Computed values

r²SCAN with a full core hole gives an O atom (neighbours Ga at 1.91 Å (which has 5 O), Zn at 1.97 Å (4 O), Zn at 2.13 Å (4 O), In at 2.15 Å (5 O)) in InGaZnO4 in a low-density amorphous state at 5.53 g/cm³ (defect-free, quenched sample 5, 1 eV broadening, energy scale calibrated to ZnO's measured peak) (remark: not checked against measurements; a learned potential made the glass) a σ_abs at the only O K-edge peak of 1.20 Mb.
r²SCAN with a full core hole predicts that an O atom (neighbours Ga at 1.80 Å (which has 4 O), Ga at 1.81 Å (4 O); 1.99 Å from the defect) at an O vacancy (charge 0; the missing O was bonded to 2 In and 1 Ga; nearest metals In at 1.7 Å, In at 1.7 Å, Ga at 2.6 Å, Ga at 3.1 Å and Ga at 3.3 Å) in amorphous In-Ga-O with In:Ga = 2:1 (1 eV broadening, energy scale calibrated to ZnO's measured peak) (remark: not checked against measurements; a learned potential made the glass; it may ionize in a larger cell) has an O K-edge XANES peak height (absolute cross section, peak 1 of 3) of 1.03 Mb, an O K-edge absorption cross section at the 2nd of 3 peaks of 0.85 Mb and an absolute height of the 3rd of 3 oxygen K-edge absorption peaks of 0.48 Mb.